Simulation summary

Formula  Symmetry  Functional  Magnetic moment per atom [μB per atom]
SrTl2Cl4  I4/mmm  r2SCAN  0.00
AlYSi  P-6m2  r2SCAN+rVV10  0.00
In7N  P-4m2  r2SCAN+rVV10  0.00
LaSr2N2  P-3m1  r2SCAN  0.00
TaCuRb2S4  Fddd  r2SCAN  0.00
AlScB4  Pbam  r2SCAN  0.00
Zn5Sc2  P4/mbm  r2SCAN+rVV10  0.00
ReGe2  I4/mmm  r2SCAN  0.00